{"compound": "NiPd₃Si₂", "space_group": "P4̄m2, tetragonal", "method": "SCAN+rVV10", "volume [Å³ per atom]": 14}
{"compound": "CaSiPAs", "space_group": "I2₁2₁2₁, orthorhombic", "method": "PET-MAD-S 1.6 (machine-learned potential)", "volume [Å³ per atom]": 23}
{"compound": "LaFeRhSi2", "space_group": "F222", "method": "r2SCAN", "volume [Å³ per atom]": 17}
{"compound": "Li₂GeSSe₂", "space_group": "Imm2, orthorhombic", "method": "r2SCAN", "volume [Å³ per atom]": 22}
{"compound": "Sr4AsP", "space_group": "Cmcm", "method": "LDA", "volume [Å³ per atom]": 30}
{"compound": "dizinc stannate", "space_group": "I4̄2m, tetragonal", "method": "vdW-DF", "volume [Å³ per atom]": 15}
{"compound": "AlCo₃", "space_group": "Fm3̄m, cubic", "method": "EAM (force field)", "volume [Å³ per atom]": 11}
{"compound": "Ga₂Al", "space_group": "Fd3̄m, cubic", "method": "r2SCAN", "volume [Å³ per atom]": 18}